- Al2NiAg [R3m], using the Co2NiAg cell parameters: GGA-PBEsol average DOS within approximately ±0.2 eV of the Fermi level 0.386 states/eV per atom, ⟨vF⟩ 6.052 10⁵ m/s, directionally averaged bare plasma frequency 6.545 eV, Drude ħω_p (ab-plane component) 6.327 eV, c-axis Drude plasma frequency 6.961 eV, direction-averaged ρλ 8.984 10⁻¹⁶ Ω m²
- ZnV2P4O14 [P-1]: SevenNet-l3i5 (machine-learned potential) incompressibility 61 GPa